Simulation summary

We ran r2SCAN molecular dynamics on the recoil ejection of H from the surface of initially bare Si(100), with buckled dimers (p(2×2)), then modified (added H: 6.8 per nm²) (kick along the outward normal to the H atom, which has 1 H-Si bond to the surface and is outermost, 1.18 nm² cell at 0 K, one trajectory after a recoil of 3.707 eV) and found that its height of the H atom above its initial position at 2.13 fs is 0.53 angstrom, its height of the H atom above its initial position at 4.92 fs is 1.05 angstrom, its height of the H atom above its initial position at 9.08 fs is 1.56 angstrom and its height of the H atom above its initial position at 15 fs is 2.06 angstrom.